Relaxed structures from a DFT study of the reaction O-H* + SiH2Me2 → O-SiHMe2* + H2 (first ligand exchange) on hydroxylated monoclinic HfO2(-111), with 2.3 terminal OH and 2.3 bridging OH per nm²

They can include metastable forms, forms that only their symmetry keeps from distorting, and reference structures, such as a clean host or a free molecule. Many lattices were held, and may come from another functional. Learned potentials proposed many of the starting structures, and made any amorphous part.

A slab (2 C, 18 H, 36 Hf, 78 O and 1 Si atoms), relaxed in r2SCAN+rVV10 with the first 45 atoms held:
135
Lattice="11.8704 0 0 -4.9449 11.0328 0 0 0 27.5" pbc="T T F"
H 5.751 0.775 6.004
H 0.148 4.439 6
H 6.411 8.122 6.001
O 6.536 0.742 6.556
O 0.933 4.409 6.553
O 7.196 8.091 6.554
H 7.313 2.317 6.789
H 1.708 5.995 6.787
H -3.897 9.674 6.787
O 7.827 3.063 7.194
O 2.221 6.74 7.193
O -3.384 10.418 7.194
O 10.59 0.437 7.717
O 4.985 4.115 7.717
O -0.62 7.793 7.717
O 4.18 0.523 7.891
O -1.425 4.201 7.891
O 4.84 7.878 7.891
O 1.743 1.992 8.309
Hf 9.5 2.307 8.263
O 8.008 5.67 8.308
Hf 3.895 5.984 8.263
O 2.403 9.348 8.307
Hf -1.71 9.662 8.263
Hf 6.26 0.164 8.485
O 8.253 0.694 8.528
Hf 3.756 2.563 8.468
Hf 0.655 3.841 8.484
O 2.648 4.372 8.528
Hf -1.849 6.241 8.467
Hf 6.92 7.519 8.484
O -2.957 8.05 8.527
Hf 4.416 9.918 8.467
Hf 0.508 0.409 8.787
Hf 6.774 4.087 8.787
Hf 1.168 7.764 8.787
O 5.817 2.115 9.188
O 0.213 5.793 9.187
O 6.478 9.47 9.187
O -0.555 2.245 9.378
O 5.71 5.923 9.378
O 0.105 9.6 9.378
O 8.502 3.201 9.728
O 2.897 6.879 9.728
O -2.708 10.556 9.728
O 3.702 2.77 10.434
O -1.907 6.45 10.434
O 4.362 10.123 10.436
O 6.613 0.15 10.786
O 1.007 3.831 10.779
O 7.274 7.506 10.787
O 0.207 0.298 10.94
O 6.472 3.975 10.937
O 0.864 7.657 10.941
Hf 5.493 1.979 11.293
Hf -0.113 5.656 11.288
Hf 6.152 9.334 11.291
Hf -0.268 2.281 11.54
Hf 5.997 5.957 11.544
O 4.221 0.416 11.603
O -1.383 4.088 11.601
O 4.887 7.767 11.612
Hf 0.389 9.639 11.564
O 9.627 1.676 11.685
O 4.022 5.365 11.679
O -1.587 9.04 11.693
Hf 8.512 3.489 11.75
Hf 2.904 7.177 11.751
Hf -2.695 10.856 11.751
Hf 8.357 0.113 11.988
Hf 2.756 3.801 11.978
Hf -2.852 7.47 11.99
O 1.769 1.805 12.343
O 8.031 5.468 12.349
O 2.43 9.153 12.351
O 7.235 1.948 12.507
O 1.63 5.633 12.498
O -3.972 9.308 12.507
O 4.552 3.009 12.838
O -1.071 6.665 12.835
O 5.203 10.334 12.849
O -0.275 2.558 13.566
O 5.993 6.226 13.581
O 0.403 9.936 13.586
O 8.802 3.525 13.916
O 3.202 7.207 13.914
O -2.402 10.911 13.929
O 2.432 3.676 14.069
O -3.213 7.317 14.094
O 3.093 11.018 14.085
Hf 1.47 1.704 14.496
Hf 7.743 5.353 14.496
Hf 2.116 9.048 14.504
O -0.002 5.06 14.738
O 5.592 1.402 14.764
Hf 7.588 1.927 14.802
Hf 4.496 3.225 14.802
Hf 1.987 5.611 14.797
Hf -1.11 6.872 14.795
O 6.281 8.754 14.828
Hf -3.6 9.309 14.764
Hf 5.156 10.571 14.809
O 0.231 0.117 14.929
Hf -1.259 3.468 15.037
O 6.51 3.776 15.001
Hf 4.996 7.155 15.032
O 0.908 7.444 14.995
Hf -0.613 10.849 15.095
O -1.509 8.877 15.214
O 9.664 1.571 15.404
O 4.061 5.264 15.41
O 3.26 1.709 15.554
O -2.346 5.325 15.575
O 3.922 9.015 15.563
O 0.417 2.713 16.097
O 6.681 6.371 16.119
O 1.094 10.06 16.102
H 0.936 3.469 16.491
H 1.607 10.81 16.511
H 7.202 7.055 16.571
O 7.316 1.329 16.733
O 1.703 5.006 16.724
O -3.632 9.113 16.784
H -1.522 10.581 17.117
H 8.118 1.289 17.263
H 2.499 4.958 17.262
H -0.303 8.115 17.559
H -1.737 7.08 17.801
Si -2.377 9.465 17.754
C -1.249 8.017 18.1
H 1.353 0.121 19.073
H -1.014 7.925 19.165
C -2.982 10.278 19.311
H -3.598 9.586 19.895
H -2.149 10.602 19.941

A slab (2 C, 18 H, 36 Hf, 78 O and 1 Si atoms), relaxed in r2SCAN+rVV10 with the first 45 atoms held:
135
Lattice="11.8704 0 0 -4.9449 11.0328 0 0 0 27.5" pbc="T T F"
H 5.751 0.775 6.004
H 0.148 4.439 6
H 6.411 8.122 6.001
O 6.536 0.742 6.556
O 0.933 4.409 6.553
O 7.196 8.091 6.554
H 7.313 2.317 6.789
H 1.708 5.995 6.787
H -3.897 9.674 6.787
O 7.827 3.063 7.194
O 2.221 6.74 7.193
O -3.384 10.418 7.194
O 10.59 0.437 7.717
O 4.985 4.115 7.717
O -0.62 7.793 7.717
O 4.18 0.523 7.891
O -1.425 4.201 7.891
O 4.84 7.878 7.891
O 1.743 1.992 8.309
Hf 9.5 2.307 8.263
O 8.008 5.67 8.308
Hf 3.895 5.984 8.263
O 2.403 9.348 8.307
Hf -1.71 9.662 8.263
Hf 6.26 0.164 8.485
O 8.253 0.694 8.528
Hf 3.756 2.563 8.468
Hf 0.655 3.841 8.484
O 2.648 4.372 8.528
Hf -1.849 6.241 8.467
Hf 6.92 7.519 8.484
O -2.957 8.05 8.527
Hf 4.416 9.918 8.467
Hf 0.508 0.409 8.787
Hf 6.774 4.087 8.787
Hf 1.168 7.764 8.787
O 5.817 2.115 9.188
O 0.213 5.793 9.187
O 6.478 9.47 9.187
O -0.555 2.245 9.378
O 5.71 5.923 9.378
O 0.105 9.6 9.378
O 8.502 3.201 9.728
O 2.897 6.879 9.728
O -2.708 10.556 9.728
O 3.702 2.769 10.434
O -1.908 6.449 10.433
O 4.361 10.123 10.436
O 6.612 0.15 10.787
O 1.007 3.83 10.78
O 7.273 7.506 10.786
O 0.206 0.297 10.939
O 6.472 3.975 10.937
O 0.865 7.657 10.94
Hf 5.493 1.978 11.293
Hf -0.113 5.655 11.287
Hf 6.152 9.334 11.291
Hf -0.268 2.28 11.54
Hf 5.996 5.956 11.544
O 4.222 0.415 11.606
O -1.384 4.088 11.6
O 4.887 7.767 11.613
Hf 0.389 9.639 11.565
O 9.627 1.676 11.685
O 4.022 5.365 11.678
O -1.588 9.039 11.69
Hf 8.512 3.489 11.75
Hf 2.903 7.177 11.751
Hf -2.696 10.855 11.751
Hf 8.357 0.113 11.989
Hf 2.756 3.801 11.978
Hf -2.853 7.471 11.988
O 1.77 1.802 12.344
O 8.031 5.468 12.349
O 2.429 9.153 12.353
O 7.235 1.948 12.508
O 1.63 5.634 12.497
O -3.973 9.309 12.507
O 4.553 3.009 12.838
O -1.071 6.668 12.831
O 5.202 10.334 12.848
O -0.275 2.559 13.566
O 5.993 6.223 13.582
O 0.397 9.927 13.59
O 8.803 3.525 13.917
O 3.202 7.207 13.914
O -2.401 10.904 13.932
O 2.432 3.676 14.067
O -3.212 7.319 14.091
O 3.092 11.018 14.086
Hf 1.47 1.703 14.494
Hf 7.744 5.353 14.496
Hf 2.115 9.046 14.508
O -0.001 5.06 14.737
O 5.59 1.4 14.766
Hf 7.588 1.927 14.803
Hf 4.496 3.224 14.801
Hf 1.988 5.61 14.796
Hf -1.109 6.874 14.789
O 6.28 8.752 14.82
Hf -3.599 9.306 14.767
Hf 5.156 10.57 14.808
O 0.23 0.119 14.923
Hf -1.258 3.468 15.037
O 6.511 3.776 15.001
Hf 4.996 7.155 15.032
O 0.908 7.442 14.995
Hf -0.614 10.844 15.099
O -1.513 8.868 15.243
O 9.665 1.57 15.404
O 4.061 5.263 15.41
O 3.258 1.71 15.55
O -2.343 5.33 15.575
O 3.923 9.014 15.564
O 0.418 2.711 16.097
O 6.681 6.37 16.119
O 1.095 10.062 16.105
H 0.937 3.469 16.488
H 1.609 10.813 16.511
H 7.201 7.044 16.584
O 7.319 1.331 16.735
O 1.701 5.001 16.723
O -3.67 9.155 16.789
H -1.56 10.634 17.089
H 8.122 1.29 17.262
H 2.498 4.954 17.26
H -1.329 7.47 17.786
Si -2.512 9.659 17.807
C -1.455 8.292 18.495
H 1.171 0.544 18.683
H -0.458 8.661 18.75
C -3.235 10.738 19.134
H -1.905 7.875 19.402
H -3.941 10.172 19.75
H 2.485 0.111 19.79

A slab (2 C, 18 H, 36 Hf, 78 O and 1 Si atoms), relaxed in r2SCAN+rVV10 with the first 45 atoms held:
135
Lattice="11.8704 0 0 -4.9449 11.0328 0 0 0 27.5" pbc="T T F"
H 5.751 0.775 6.004
H 0.148 4.439 6
H 6.411 8.122 6.001
O 6.536 0.742 6.556
O 0.933 4.409 6.553
O 7.196 8.091 6.554
H 7.313 2.317 6.789
H 1.708 5.995 6.787
H -3.897 9.674 6.787
O 7.827 3.063 7.194
O 2.221 6.74 7.193
O -3.384 10.418 7.194
O 10.59 0.437 7.717
O 4.985 4.115 7.717
O -0.62 7.793 7.717
O 4.18 0.523 7.891
O -1.425 4.201 7.891
O 4.84 7.878 7.891
O 1.743 1.992 8.309
Hf 9.5 2.307 8.263
O 8.008 5.67 8.308
Hf 3.895 5.984 8.263
O 2.403 9.348 8.307
Hf -1.71 9.662 8.263
Hf 6.26 0.164 8.485
O 8.253 0.694 8.528
Hf 3.756 2.563 8.468
Hf 0.655 3.841 8.484
O 2.648 4.372 8.528
Hf -1.849 6.241 8.467
Hf 6.92 7.519 8.484
O -2.957 8.05 8.527
Hf 4.416 9.918 8.467
Hf 0.508 0.409 8.787
Hf 6.774 4.087 8.787
Hf 1.168 7.764 8.787
O 5.817 2.116 9.188
O 0.213 5.793 9.187
O 6.478 9.47 9.187
O -0.556 2.245 9.378
O 5.71 5.923 9.378
O 0.104 9.6 9.378
O 8.502 3.201 9.728
O 2.897 6.879 9.728
O -2.708 10.556 9.728
O 3.703 2.768 10.435
O -1.906 6.454 10.436
O 4.359 10.122 10.437
O 6.616 0.15 10.786
O 1.006 3.831 10.779
O 7.271 7.508 10.79
O 0.206 0.298 10.94
O 6.474 3.975 10.94
O 0.864 7.654 10.938
Hf 5.495 1.977 11.295
Hf -0.118 5.658 11.293
Hf 6.144 9.339 11.306
Hf -0.269 2.281 11.539
Hf 5.997 5.957 11.542
Hf 0.393 9.636 11.543
O 4.225 0.414 11.606
O -1.385 4.092 11.6
O 4.884 7.765 11.621
O 9.627 1.681 11.684
Hf 8.511 3.491 11.749
O 4.019 5.361 11.673
O -1.586 9.039 11.681
Hf -2.698 10.852 11.748
Hf 2.902 7.172 11.75
Hf 8.368 0.11 11.999
Hf 2.755 3.798 11.979
Hf -2.853 7.474 11.991
O 1.77 1.802 12.341
O 8.037 5.475 12.35
O 2.424 9.15 12.355
O 7.239 1.945 12.512
O 1.626 5.626 12.502
O -3.97 9.308 12.509
O 4.55 3.007 12.843
O -1.068 6.678 12.848
O 5.197 10.344 12.857
O -0.268 2.575 13.562
O 5.988 6.198 13.576
O 0.384 9.907 13.573
O 8.798 3.533 13.914
O 3.189 7.193 13.908
O -2.398 10.897 13.911
O 2.432 3.665 14.076
O -3.201 7.334 14.103
O 3.086 11.008 14.1
Hf 1.472 1.7 14.486
Hf 7.739 5.352 14.494
Hf 2.119 9.036 14.506
O 5.591 1.397 14.747
O 6.254 8.74 14.745
Hf 7.588 1.929 14.798
Hf 4.493 3.214 14.808
O -0.012 5.077 14.752
Hf 1.981 5.606 14.797
Hf -1.119 6.892 14.813
Hf -3.609 9.312 14.778
O 0.233 0.121 14.892
Hf 5.142 10.566 14.856
Hf -1.262 3.474 15.031
O 6.507 3.772 15.007
Hf 4.991 7.152 15.015
O 0.898 7.449 15
Hf -0.602 10.826 15.04
O 9.659 1.587 15.393
O 4.056 5.253 15.405
O -1.556 8.913 15.352
O 3.259 1.668 15.57
O -2.349 5.336 15.574
O 3.901 8.981 15.561
O 0.419 2.713 16.088
O 6.675 6.378 16.109
O 1.071 10.067 16.095
H 0.937 3.471 16.482
H 1.593 10.82 16.492
H 7.205 7.057 16.559
O 7.313 1.314 16.725
O 1.703 4.993 16.723
O -3.9 9.158 16.778
H 5.707 10.391 17
H 8.115 1.258 17.253
H 2.502 4.945 17.257
Si 6.904 9.846 17.783
H 0.973 1.054 17.953
H 5.661 7.776 18.396
C 0.682 0.279 18.668
C 6.148 8.595 18.934
H -3.382 11.022 19.248
H -0.048 0.718 19.356
H 6.916 8.153 19.577
H 5.396 9.061 19.578

A slab (2 C, 18 H, 36 Hf, 78 O and 1 Si atoms), relaxed in r2SCAN+rVV10 with the first 45 atoms held:
135
Lattice="11.8704 0 0 -4.9449 11.0328 0 0 0 27.5" pbc="T T F"
H 5.751 0.775 6.004
H 0.148 4.439 6
H 6.411 8.122 6.001
O 6.536 0.742 6.556
O 0.933 4.409 6.553
O 7.196 8.091 6.554
H 7.313 2.317 6.789
H 1.708 5.995 6.787
H -3.897 9.674 6.787
O 7.827 3.063 7.194
O 2.221 6.74 7.193
O -3.384 10.418 7.194
O 10.59 0.437 7.717
O 4.985 4.115 7.717
O -0.62 7.793 7.717
O 4.18 0.523 7.891
O -1.425 4.201 7.891
O 4.84 7.878 7.891
O 1.743 1.992 8.309
Hf 9.5 2.307 8.263
O 8.008 5.67 8.308
Hf 3.895 5.984 8.263
O 2.403 9.348 8.307
Hf -1.71 9.662 8.263
Hf 6.26 0.164 8.485
O 8.253 0.694 8.528
Hf 3.756 2.563 8.468
Hf 0.655 3.841 8.484
O 2.648 4.372 8.528
Hf -1.849 6.241 8.467
Hf 6.92 7.519 8.484
O -2.957 8.05 8.527
Hf 4.416 9.918 8.467
Hf 0.508 0.409 8.787
Hf 6.774 4.087 8.787
Hf 1.168 7.764 8.787
O 5.817 2.116 9.188
O 0.213 5.793 9.187
O 6.478 9.47 9.187
O -0.556 2.245 9.378
O 5.71 5.923 9.378
O 0.104 9.6 9.378
O 8.502 3.201 9.728
O 2.897 6.879 9.728
O -2.708 10.556 9.728
O 3.689 2.759 10.435
O -1.89 6.475 10.439
O 4.374 10.138 10.425
O 6.608 0.161 10.761
O 1.013 3.852 10.789
O 7.285 7.513 10.81
O 0.199 0.295 10.933
O 6.471 3.98 10.948
O 0.856 7.641 10.942
Hf 5.493 1.98 11.275
Hf -0.116 5.656 11.291
Hf 6.164 9.337 11.291
Hf -0.274 2.288 11.524
O -1.398 4.093 11.541
Hf 0.393 9.632 11.519
O 4.225 0.406 11.61
Hf 5.984 5.966 11.595
O 4.886 7.767 11.553
O 9.626 1.69 11.706
O 4.007 5.35 11.685
Hf 2.92 7.179 11.728
O -1.575 9.034 11.736
Hf 8.506 3.506 11.771
Hf -2.697 10.87 11.776
Hf 8.357 0.125 11.956
Hf 2.743 3.778 12.001
Hf -2.852 7.466 12.006
O 1.725 1.798 12.339
O 2.435 9.17 12.282
O 8.025 5.484 12.363
O 7.212 1.945 12.512
O -3.96 9.333 12.53
O 1.634 5.637 12.566
O 4.539 2.974 12.824
O 5.187 10.332 12.826
O -1.085 6.572 12.875
O -0.282 2.693 13.545
O 5.974 6.249 13.622
O 0.42 9.887 13.554
O 3.286 7.265 13.825
O 8.78 3.537 13.925
O -2.359 10.967 14.033
O 3.063 11.025 14.039
O 2.41 3.641 14.095
O -3.185 7.342 14.099
Hf 2.199 9.045 14.436
Hf 7.712 5.375 14.509
Hf 1.321 1.79 14.57
Hf 2.078 5.714 14.74
Hf 7.584 1.924 14.781
Hf 4.51 3.214 14.767
Hf -1.091 6.871 14.825
O 0.904 7.496 14.787
O 6.239 8.736 14.82
Hf -3.65 9.286 14.81
Hf 5.148 10.581 14.782
O 0.212 0.083 14.91
O 5.5 1.359 14.861
O 6.497 3.748 14.99
Hf -0.551 10.673 15.04
Hf -1.218 3.478 15.124
O 0.133 5.151 15.118
O 4.108 5.137 15.19
Hf 4.907 7.154 15.191
O 9.62 1.576 15.371
O -1.531 8.858 15.418
O -2.338 5.337 15.565
O 3.932 9.104 15.563
O 3.125 1.862 15.867
O 0.309 2.615 16.041
O 6.661 6.368 16.145
O 1.176 9.957 16.077
O 2.992 6.761 16.429
H 1.662 10.726 16.478
H 7.176 7.102 16.553
O 7.321 1.301 16.719
H 2.553 7.515 16.841
O -3.865 8.813 16.775
H 8.15 1.249 17.207
H 4.044 0.073 17.283
H -3.032 8.731 17.25
Si 3.359 1.43 17.453
H 5.538 2.54 17.711
H 1.18 0.373 17.875
H 4.188 3.644 18.122
C 4.56 2.615 18.203
C 1.796 1.126 18.378
H 1.207 2.044 18.443
H 4.719 2.407 19.265
H 2.024 0.767 19.387
